Simulation summary

A C atom (in CH3; bonded to 3 H, and to Ta of the surface) of reacted CH3F (split into CH3 (on Ta) and F (on Ta)) on bare, distorted (100) surface of cubic TaN (coverage 0.65 per nm²) was studied in r²SCAN ΔSCF on r²SCAN+rVV10 geometries (remark: its lab check passed, but had no case like this; the thin slab distorts; the surface is metastable, as it has a lower form; the slab is probably too thin, so it may be 0.4 eV off; other products may be lower), where its C 1s core-level binding energy (CLBE, Fermi-level reference, aligned to one measured peak) equals 283.15 eV.